Calculated properties

## Y4Ni2GaGe4 (space group C2/m), (20-1) surface, no spin
r2SCAN results
specific surface energy: 1.28 J m-2

## Zn₃Ti₂O₇ (space group Cmc2₁, No. 36), (010) facet
r2SCAN results
specific surface energy: 1.05 J m-2

## orthorhombic lanthanum titanium trioxide, (100) facet
r2SCAN results
specific surface energy: 1.22 J m-2

## LiNb₂B₆ (space group P6/mmm, No. 191), (0001) facet
r2SCAN+rVV10 results
specific surface energy: 3.68 J m-2

## La3GaSe6 (space group Cmc21), (111) surface
r2SCAN+rVV10 results
specific surface energy: 0.68 J m-2

## AgCuZnSiTe4 (space group I-4), (102) surface
r2SCAN results
specific surface energy: 0.33 J m-2

## BiTiNbO₆ (space group P1, No. 1), (11̄0) facet
r2SCAN+rVV10 results
specific surface energy: 1.00 J m-2

## SrPbO₂ (space group P2₁/c, No. 14), (111̄) facet
r2SCAN results
specific surface energy: 0.37 J m-2

## Zr₃CdO (space group Pm3̄m, No. 221), (110) facet
r2SCAN results
specific surface energy: 1.70 J m-2

## CuAu-ordered Ga₂AsP (space group P4̄m2, No. 115), (113) facet
r2SCAN results
specific surface energy: 0.98 J m-2

## PdInSn₂ (space group P4/mmm, No. 123), (101) facet
r2SCAN+rVV10 results
remark: perhaps lowered by a distortion
specific surface energy: 0.13 J m-2

## K₂SnSe₃ (space group P1̄, No. 2), (111) facet
r2SCAN+rVV10 results
specific surface energy: 0.25 J m-2

## Nb₁₁W₅ (space group Pm3̄m, No. 221), (111) facet
r2SCAN results
specific surface energy: 2.90 J m-2

## Sc₃ReO (space group C2/m, No. 12), (102̄) facet
r2SCAN results
specific surface energy: 1.49 J m-2

## Cu3Au-type MnPt₃, (111) facet
r2SCAN results
specific surface energy: 1.79 J m-2

## BiTa₇O₁₉ (space group P6̄c2, No. 188), (0001) facet
r2SCAN results
specific surface energy: 1.56 J m-2